First-principles data

Calculations on Cu3PBi (Pmm2) with PBE+D3(BJ) yield a density of states within about 0.2 eV of the Fermi level of 0.356 states/eV per atom.
Calculations on ordered In0.25Al0.75P (Pm) (pressurized to 1.5 GPa) with GGA-PBEsol yield a calculated band gap of 1.43 eV.